InGaS3 in Cmc21
functional: SevenNet-l3i5+D3(BJ) (machine-learned potential)
V/N: 22.2 Å³/atom

Co$_{6}$BSn$_{2}$ in Fm-3m, #225
functional: MACE-MPA-0 (machine-learned potential)
V/N: 12.1 Å³/atom